DFT results

non-crystalline InGaZnO4, Zn atom (with a share of the trapped electrons; neighbours O at 1.98, 1.99 and 2.17 Å; nearest metal In at 2.57 Å; 1.68 Å from the defect) at an O vacancy (charge 0; the missing O was bonded to 3 In and 1 Zn; nearest metals In at 1.7 Å, Zn at 1.7 Å, In at 2.3 Å, In at 2.6 Å and Ga at 3.6 Å) by r²SCAN (remark: a learned potential made the glass) → defect-induced increase in the s-electron population of the atom's sphere 0.08
gas-phase dissociative electron attachment e⁻ + RhCp(CO)(N2) → RhCp(N2)⁻ + CO by PBE0-D3(BJ)//ωB97X-D3(BJ) (remark: not checked against measurements) → thermochemical reaction threshold ΔE(0 K) 1.11 eV
ferroelectric Pca2_1 Hf0.5Zr0.5O2(001) film sandwiched between Ti-terminated TiN(111) electrodes under short-circuit conditions, 8 cation planes thick, ordered alloy, rock-salt TiN strained to fit the film, abrupt single-domain model, polarization counted from cubic fluorite, with 1/2 O removed for each outermost cation at its top interface, polarized away from the top interface by PBEsol on r²SCAN+rVV10 geometries (remark: not checked against measurements; the film became distorted at an interface; the reference film became distorted at an interface) → change in electron barrier height at the top interface relative to the stoichiometric interface 0.16 eV
N_O in an amorphous-Al2O3 stack between Mo(110) electrodes carrying 6.2×10¹⁴ additional O per cm², in amorphous Al2O3, 9.0 Å from the outermost electrode layer at interface 1, site with 3 Al nearest neighbours, areal density 8.9×10¹³ cm⁻² by HSE06 (remark: one site in one model) → q at EF of the electrode -1 e, change in the electrode's Bader electron count caused by the defect -0.46, minimum bond length at the N atom (N–Al bond) 1.74 Å, Bader charge on N -2.39 e
reaction Ru(MeCp)2(g) + 12 NH3(g) → Ru(s) + 12 HCN(g) + 19 H2(g) by rev-vdW-DF2 (remark: this method missed its lab check, putting depositions too far uphill) → ΔE_elec of reaction 25.65 eV, ΔrG at 200 °C, pi = 1 bar for every gas 9.65 eV, ΔrG at 300 °C, pi = 1 bar for every gas 7.23 eV, ΔrG at 400 °C, pi = 1 bar for every gas 4.76 eV
the gas-phase dissociative ionization e⁻ + RuCpEt(CO) → RuCpEt + CO⁺ + 2 e⁻ by ωB97M-V//ωB97X-D3(BJ) (remark: not checked against measurements) → thermochemical reaction threshold ΔE(0 K) 16.27 eV
Al(CH3)Br on the (111) surface of molybdenum by optB88-vdW//rev-vdW-DF2 (remark: the same calculation in rev-vdW-DF2 missed its lab check) → E_form using solid Al and HBr, CH4 and H2 gases as references -3.25 eV
polar orthorhombic (Pca21) ZrO2 with Sb on 18.8% of the cation sites and compensating vacancies on 4.69% of the O sites, stress-free, one quasi-random Zr26Sb6O61 cell, single domain, axis 1 the long one and 3 along the polarization as counted from fluorite by HSE06 (remark: not checked against measurements) → elastic stiffness coefficient c11 (Voigt notation) 221 GPa, elastic stiffness coefficient c22 (Voigt notation) 260 GPa, elastic stiffness coefficient c33 (Voigt notation) 282 GPa, elastic stiffness coefficient c23 (Voigt notation) 80 GPa, elastic stiffness coefficient c13 (Voigt notation) 49 GPa, elastic stiffness coefficient c12 (Voigt notation) 71 GPa
elementary step NH2* + O* → NH* + OH* on Co/Si-terminated CoSi2(110) by harmonic transition-state theory on r²SCAN+rVV10//rev-vdW-DF2 (remark: the same calculation in rev-vdW-DF2 missed its lab check on barriers) → log10 of the forward reaction rate per site in s⁻¹ at unit coverages and 200 °C 6.1, log10 of the forward reaction rate per site in s⁻¹ at unit coverages and 300 °C 7.2, log10 of the forward reaction rate per site in s⁻¹ at unit coverages and 400 °C 8.0, common logarithm of the rate constant of the back reaction in s⁻¹ per site, at 300 °C and unit coverages 12.4
baddeleyite-type hafnium oxide, F_O-V_O complex, charge 0, spin 1/2, on the O site with 4 Hf at a mean 2.20 Å and the O site with 3 Hf at a mean 2.08 Å, about C1 symmetry, nucleus: Hf with 7 O at 2.04 to 2.27 Å, 3.57 Å from the atom with the most spin by DD-PBE0 on HSE06 geometries → Voronoi spin population of the atom 0.007 electrons
wurtzite GaN with Ca on 4.17% of the cation sites and Zr on 4.17% of the cation sites, stress-free, one quasi-random Ga44Ca2Zr2N48 cell, uniform polarization reversal through the layered hexagonal structure by PBEsol (remark: not checked against measurements) → polarisation switching barrier 387.3 meV per formula unit, energy of the polarization-reversed state with respect to the starting state, for a fixed dopant arrangement 3.5 meV per formula unit, Ps along c (ΔP/2) 128.8 μC/cm²
HfZrO4 [Pc], interstitial N, polar orthorhombic phase, Hf and Zr in alternate (001) planes, charge -2, spin 1/2, about C1 symmetry, nucleus: Zr with 1 N at 2.11 Å and 7 O at 2.14 to 2.61 Å, 2.11 Å from the atom with the most spin by DD-PBE0 on HSE06 geometries (remark: this charge is never the stable one) → quadrupolar coupling constant of ⁹¹Zr 39.8 MHz, Voronoi spin population of the atom -0.004 electrons